Calculated properties

| crystal | space group | functional | remark | formation energy [eV per atom] |
|---|---|---|---|---|
| PdAuAg2 intermetallic | #164 | r²SCAN | - | 0.22 |
| TiNb7 intermetallic | #123 | SevenNet-l3i5 (machine-learned potential) | - | 0.01 |
| ordered Ba0.2Sr0.8O | #12 | GGA-PBEsol | - | -2.78 |
| SrMg2Cd6 | Immm | r²SCAN | - | -0.14 |
| Ni2CuTe6 (nickel copper telluride) | #12 | mBEEF | doubtful: it includes the strain energy of another functional's geometry | -0.18 |
| SrZrTeO6 | #149 | LDA | doubtful: it includes the strain energy of another functional's geometry | -2.60 |
| MgCd4Zn3S8 | P3m1 | GAM | doubtful: it includes the strain energy of another functional's geometry | -0.62 |
| ordered TiSi0.5Ge0.5 | #26 | r²SCAN | - | -0.71 |